Calculations on V2CrB6 (P6/mmm) with r2SCAN meta-GGA yield a density of states within about 0.2 eV of the Fermi energy of 0.384 states/eV per atom, a spin polarization near the Fermi level of 4.78 % and a maximum local spin moment of 1.868 μ_B.
Calculations on the (11-20) surface of Au2Sb (P63/mmc) (10.4 Å film) with HSE12s (remark: doubtful) yield a density of states within about 0.2 eV of the Fermi energy of 0.469 states/eV per atom.
Calculations on trigonal SrGa<sub>2</sub>Si<sub>2</sub> (strontium gallium silicide) (P-3m1) with r2SCAN meta-GGA yield an enthalpy of formation of -0.27 eV per atom.
Calculations on orthorhombic ordered TiCuAl<sub>5.75</sub>Ga<sub>0.25</sub> (Fmmm) with r2SCAN-L yield a density of states within about 0.4 eV of the Fermi energy of 0.356 states/eV per atom.
Calculations on monoclinic ordered KO<sub>3</sub>I<sub>0.5</sub>Cl<sub>0.5</sub> (Pm) with DFT (PBEsol) yield an average nearest-neighbor distance around Cl (CN = 3) of 1.501 Å.
With r2SCAN meta-GGA, we obtain for monoclinic Co<sub>3</sub>CuAu<sub>4</sub>In<sub>4</sub> intermetallic (P2/m) an enthalpy of formation of 0.00 eV per atom.
With PET-OMat-S (machine-learned potential), we obtain for tetragonal CoPtCu intermetallic (I4mm) a G<sub>H</sub> of 82.55 GPa, a VRH-averaged elastic modulus E of 214.9 GPa, a stiffness matrix element C11 of 321.8 GPa, a stiffness matrix element C12 of 94.68 GPa, a stiffness matrix element C13 of 147.3 GPa and a stiffness matrix element C33 of 213.2 GPa.
With HSE06 hybrid DFT, we obtain for the (100) surface of monoclinic K<sub>2</sub>CaSn<sub>2</sub>S<sub>4</sub> (potassium calcium tin sulfide) (C2/m) (slab thickness = 6.5 Å) an IP of 4.59 eV.